Calculated properties

We ran HISS on interstitial H near the interface of SiO2 on Si0.75Ge0.25(110) strained to Si (1.3 Å into the amorphous SiO2 from interface 1, bonded to 1 O at charge +1, bonded to 1 Si at charge -1) (remark: one site in one model; a metastable level in HSE06; its rebonding leaves an atom further out short of a bond; the same calculation in HSE06 missed its lab check) and found that its thermodynamic charge transition level ε(+1/0) referenced to the Si0.75Ge0.25 valence band maximum is 0.84 eV and its thermodynamic charge transition level ε(0/-1) referenced to the Si0.75Ge0.25 valence band maximum is 0.55 eV.
When the O interstitial near the interface between HfO2/SiO2 and Si0.75Ge0.25(001) strained to Si (0.0 Å into the Si0.75Ge0.25 from interface 1, the upper (001) face of Si0.75Ge0.25 against SiO2, bonded to 2 Si at charge 0, bonded to 2 Si at charge -2) is calculated with HSE06 hybrid DFT (remark: one site in one model; one charge is only metastable; its rebonding leaves an atom further out short of a bond; the defect moves or rebonds away from this site; not converged with the cell's size; this method missed its lab check), the thermodynamic charge transition level ε(0/-1) referenced to the Si0.75Ge0.25 valence band maximum is 3.01 eV, the E_CBM(Si0.75Ge0.25) − ε(0/-1) is -2.10 eV, the 0/-1 CTL referenced to the VBM of amorphous SiO2 is 7.23 eV, the E_CBM(a-SiO2) − ε(0/-1) is 0.24 eV, the 0/-1 CTL referenced to the VBM of amorphous HfO2 is 6.47 eV and the E_CBM(a-HfO2) − ε(0/-1) is -0.91 eV.
When S on Si's site near the interface of pseudomorphic Si0.75Ge0.25 on Si(001) (in the Si0.75Ge0.25, 3.3 Å away from interface 1) is calculated with r2SCAN meta-GGA (remark: one site in one model; the same calculation in HSE06 missed its lab check), the thermodynamic charge transition level ε(+1/0) referenced to the Si0.75Ge0.25 valence band maximum is 0.42 eV.